Formula  Case  Method  Remark  Solution energy (taking up HF and NH3 and giving off H2O) [eV per N]  Change on doping in the vacuum-level step (face near the dopants minus far face) [eV]
a free-standing (-111) film of 6 cation layers cut from monoclinic (P21/c) Hf0.5Zr0.5O2  Hf and Zr in alternate planes, bare, doped with 1 N for O and 1 F for O per 44 Å² cell, dopants in the second cation layer  PBEsol on r²SCAN+rVV10 geometries  not checked against measurements  1.444  0.08